Calculations on a freestanding 0.69 nm thick membrane with (111) surface orientation, made of aluminum (Al) in Fm-3m (3 layers of atoms, upper face decorated with ordered chlorine adatoms at an areal density of 7.3 nm⁻²) with RPBE on rescaled r2SCAN geometries (remark: this method missed its lab check on elements' work functions; partly reconstructed from the ideal cut) yield a work function (mean of the top and bottom faces) of 4.35 eV.

Calculations on CHC adlayer on the Ir(211) surface (A = 1.09 nm²) with rev-vdW-DF2 yield a work function (8.2 per nm²) of 3.76 eV, a mean Bader charge per adsorbate (8.2 per nm²) of -0.48 e, a work function (9.1 per nm²) of 3.76 eV and a mean Bader charge per adsorbate (9.1 per nm²) of -0.43 e.

With r2SCAN+rVV10, we obtain for O-covered TiN(100) at a coverage of 22.4 O atoms/nm², starting from the clean surface (cell area 0.71 nm²) (remark: a rebuilt layer, which a real surface needn't reach; the slab may be too thin) a work function of 4.97 eV and a change in work function from the unmodified surface of 2.17 eV.

Calculations on a freestanding 0.38 nm thick membrane with (110) surface orientation, made of nickel disilicide (NiSi₂) in Fm-3m (2 monolayers) with PBEsol on rescaled r2SCAN geometries (remark: this method missed its lab check on elements' work functions) yield a work function of 4.54 eV.

With rev-vdW-DF2, we obtain for an adlayer of OH on Al-terminated Al3Ti(110) (1.4 nm² cell) (remark: lies above a mixture of thinner and denser layers in rev-vdW-DF2) a work function (2.1 per nm²) of 3.82 eV, a mean Bader charge per adsorbate (2.1 per nm²) of -0.96 e, a work function (4.3 per nm²) of 3.60 eV and a mean Bader charge per adsorbate (4.3 per nm²) of -0.96 e.

With r2SCAN+rVV10, we obtain for pseudomorphic zirconium on TiN(111) with a complete oxygen monolayer in the next nitrogen sites (coverage of 1 monolayer) (remark: an idealized termination) a work function of 4.22 eV, a shortest distance from the first layer to substrate O of 2.34 Å, a Bader charge per atom of the first layer of 0.68 e, a magnitude of the top layer's Hirshfeld spin moment per atom of 0.89 μB and a top layer's d-band centre relative to the Fermi level of 1.44 eV.

Calculations on an adlayer of TaCp on Al-terminated Al3Ta(110) (A = 1.86 nm²) with rev-vdW-DF2 yield a work function (0.5 per nm²) of 3.90 eV, a mean Bader charge per adsorbate (0.5 per nm²) of -0.42 e, a work function (1.1 per nm²) of 3.73 eV, a mean Bader charge per adsorbate (1.1 per nm²) of -0.16 e, a work function (2.7 per nm²) of 3.64 eV and a mean Bader charge per adsorbate (2.7 per nm²) of -0.28 e.

Calculations on Os grown pseudomorphically on Hf(0001) (3 ML) with r2SCAN+rVV10 (remark: the slab's magnetism may be an artefact) yield a work function of 4.76 eV, a shortest distance from the first layer to substrate Hf of 2.75 Å, a magnitude of the top layer's Hirshfeld spin moment per atom of 0.00 μB and a top layer's d-band centre relative to the Fermi level of -1.51 eV.